Simulation summary

Within LAK on r²SCAN geometries, an O atom (bonded to 2 In and 1 Ga; 2.55 Å from the defect) at an O vacancy (charge 0; the missing O was bonded to 2 In and 2 Ga; nearest metals In at 1.7 Å, Ga at 1.7 Å, In at 2.1 Å, Ga at 2.9 Å and Ga at 3.6 Å) in amorphous indium gallium oxide with an atomic In:Ga ratio of 2:1 (remark: such values missed their lab check; a learned potential made the glass; includes a lasting rearrangement of the glass) is found to have a quadrupole coupling C_Q of ¹⁷O of 5.03 MHz.
Within r²SCAN with semicore states, an O atom (bonded to 2 Ga and 1 Zn at 1.86 to 1.95 Å) in amorphous Ga-Zn oxide (Ga:Zn = 5:1) (defect-free, quenched sample 3) (remark: such values missed their lab check; a learned potential made the glass) is found to have a quadrupole coupling C_Q of ¹⁷O of 3.59 MHz.
An O atom (bonded to 1 In and 3 Zn; 3.12 Å from the defect) at an O vacancy (charge +2; the missing O was bonded to 3 In and 1 Zn; nearest metals In at 2.3 Å, In at 2.3 Å, In at 2.4 Å, Zn at 2.8 Å and Zn at 3.3 Å) in a-In–Ga–Zn–O with cation ratio In:Ga:Zn = 2:1:3 was studied in r2SCAN (remark: such values missed their lab check; a learned potential made the glass), where its quadrupole coupling C_Q of ¹⁷O equals -1.86 MHz and its field-gradient asymmetry η equals 0.68.
An O atom (of a hydroxyl; neighbours In at 2.21 Å (which has 6 O), In at 2.27 Å (5 O); H at 0.970 Å; 0.97 Å from the defect) at interstitial H (charge -1; as a hydroxyl; nearest metals Zn at 2.3 Å, In at 2.5 Å, In at 2.7 Å, In at 2.8 Å and In at 2.9 Å) in amorphous indium zinc oxide with an atomic In:Zn ratio of 2:1 was studied in HSE06 on r²SCAN geometries (remark: such values missed their lab check; a learned potential made the glass; it may ionize in a larger cell; metals trap two of the electrons, and in HSE06 such forms are almost never as stable as charge +1), where its quadrupole coupling C_Q of ¹⁷O equals -6.07 MHz and its field-gradient asymmetry η equals 0.69.
Within r²SCAN with semicore states, an O atom (bonded to 3 Ga at 1.88 to 2.00 Å) in a-In–Ga–Zn–O with cation ratio In:Ga:Zn = 1:4:1 (non-defective cell, melt-quench realization 4) (remark: such values missed their lab check; a learned potential made the glass; the sign means little, as η is near 1) is found to have a quadrupole coupling C_Q of ¹⁷O of -3.18 MHz.
An O atom (bonded to 2 In and 1 Ga; 3.08 Å from the defect) at an O vacancy (charge +2; the missing O was bonded to 1 In and 2 Ga; nearest metals Ga at 1.9 Å, In at 2.2 Å, Ga at 2.3 Å, Ga at 3.2 Å and Ga at 3.3 Å) in amorphous indium gallium oxide with an atomic In:Ga ratio of 1:5 was studied in HSE06 on r²SCAN geometries (remark: such values missed their lab check; a learned potential made the glass), where its quadrupole coupling C_Q of ¹⁷O equals 4.84 MHz.